First-principles data

Task: estimate the DFT-r2SCAN result for AgScSe2 (space group P-421m).
Answer: crystallographic density D_x 5.88 g cm⁻³, formation energy ΔE_cp relative to the most competing phases 35 meV/atom and atomization energy per atom 4.23 eV atom⁻¹
When AgScSe2 (orthorhombic, AgErSe2 type, P212121) is measured, the density is 5.33 g/cm³ (X-ray density).